| formula | symmetry | case | theory | remark | result |
|---|---|---|---|---|---|
| Sn6GeSi5 | P3m1 | - | PET-OMat-S (machine-learned potential) | - | cell volume per atom 28 Å3/atom |
| intermetallic RuCoNi2Al6 | P3m1 | - | SevenNet-0 (machine-learned potential) | - | lowest zone-center optical phonon frequency (negative if imaginary) 71.52 cm⁻¹ |
| Cd2BO3F | R-3c | - | AM05 | - | cell volume per atom 21 Å3/atom |
| scandium bismuth telluride Sc5BiTe4 | Immm | - | SCAN+rVV10 | - | ΔHf -1.1 eV per atom |
| vanadium molybdenum aluminum germanide VMoAlGe3 | Cm | fixed VMoSiGe3 cell | r²SCAN+SOC | - | theoretical band-gap energy 0.0 eV |
| Sr2YScPd4Zn4 | C2/m | - | PET-OMat-S (machine-learned potential) | - | lowest zone-center optical phonon frequency (negative if imaginary) 40.42 cm⁻¹ |
| intermetallic Co3AgAl4 | Im-3m | - | MS-B86bl | - | net spin moment 0.3 μ_B/atom |
| intermetallic Ca2Rh3Pt | R-3m | pressure: 7.5 GPa | HSE06 | - | theoretical band-gap energy 0.0 eV |
| Ga7AlTe2Se6 | P3m1 | - | PET-MAD-S 1.6+D3(BJ) (machine-learned potential) | - | lowest zone-center optical phonon frequency (negative if imaginary) 12.54 cm⁻¹ |
| SrAg3 | P63/mmc | - | optB88-vdW | doubtful | near-Fermi-level density of states (DOS, window half-width ≈ 0.2 eV) 0.313 states/eV per atom |
| CuMoO4 | P4/nbm | - | LDA | - | near-Fermi-level density of states (DOS, window half-width ≈ 0.4 eV) 0.943 states/eV per atom; maximum spin magnetic moment on a single atom 0.000 μB |
| NaBSe2 | I-42d | fixed AgBSe2 cell | HSE06 | - | theoretical minimum vertical band gap 3.607 eV |
| potassium uranium oxide K2UO4 | I4/mmm | (100)-plane biaxial strain: +3%, cell clamped out of plane | PBEsol | - | lowest zone-center optical phonon frequency (negative if imaginary) 79.38 cm⁻¹; one-third of the trace of the high-frequency dielectric tensor 3.744; long-wavelength index of refraction (isotropic average) 1.935 |
| Mn4Co5 | I4/mmm | +3.6% uniaxial strain along [100] | HSE06 | - | theoretical band-gap energy 0.0 eV |
| Zr3TiC2Ga2 | P3m1 | - | PET-MAD-S 1.6 (machine-learned potential) | - | lowest zone-center optical phonon frequency (negative if imaginary) 74.05 cm⁻¹ |
| hafnium titanium oxide HfTiO4 | Pm | - | r2SCAN | - | theoretical minimum vertical band gap 3.042 eV |
| Mo2TiSiC4 | P3m1 | - | PBEsol | - | elastic modulus C33 335.9 GPa; elastic modulus C44 34.37 GPa; Voigt-Reuss-Hill Poisson ratio ν_VRH 0.383; longitudinal sound speed in the polycrystalline material 7.199 km/s; isotropic aggregate VS 3.131 km/s; Debye temperature derived from elastic moduli 459.8 K |
| intermetallic Rh3IrAl4 | P4/mmm | (110) in-plane biaxial strain of +1% | r2SCAN | - | near-Fermi-level density of states (DOS, window half-width ≈ 0.2 eV) 0.279 states/eV per atom; strain-induced change in total energy 3.314 meV atom⁻¹; mean in-plane stress (negative in compression) 3.978 GPa |
| intermetallic FePd2Zn | I4/mmm | 90° spin spiral | r2SCAN | - | near-Fermi-level density of states (DOS, window half-width ≈ 0.4 eV) 0.561 states/eV per atom; maximum spin magnetic moment on a single atom 3.377 μB; energy referenced to the calculation started from parallel spins 92.01 meV per Fe atom |
| ZrTeS4 | P2/m | - | rev-vdW-DF2 | - | polycrystalline shear modulus in the Voigt-Reuss-Hill approximation 22.91 GPa; E_Hill 56.25 GPa; Voigt-Reuss-Hill Poisson ratio ν_VRH 0.227 |
| C7H9N | Fdd2 | - | M11 | - | theoretical band-gap energy 10.2 eV |
| gallium tantalum niobium oxide Ga4TaNb3O16 | C2 | - | evGW0@r²SCAN | - | theoretical minimum vertical band gap 5.314 eV |
| intermetallic Cr3Rh7 | C2/m | fixed Cr3Pt7 cell | PBEsol | - | net spin moment 0.5 μ_B/atom |
| intermetallic RhPt5Ag4 | P4/mmm | - | HSE06 | - | theoretical band-gap energy 0.0 eV |